Calculated properties

| Formula | Case | Functional | Remark | Onset of the O K-edge absorption (where the cross-section reaches 0.25 Mb) [eV] | Centroid of the O K-edge absorption (over 528 to 548 eV) [eV] | Peak energy of the O K-edge absorption (1st of 2 peaks) [eV] | Peak energy of the O K-edge absorption (2nd of 2 peaks) [eV] |
|---|---|---|---|---|---|---|---|
| amorphous InGaZnO<sub>4</sub> with a low mass density of 5.53 g cm⁻³ | O atom (neighbours Ga at 1.84 Å (which has 4 O), In at 2.16 Å (6 O), Zn at 2.19 Å (5 O), In at 2.32 Å (6 O)), defect-free, quenched sample 2, 1 eV broadening, energy scale calibrated to ZnO's measured peak | r2SCAN with half a core hole | such values missed their lab check; a learned potential made the glass | 531.94 | 538.48 | 534.7 | 539.1 |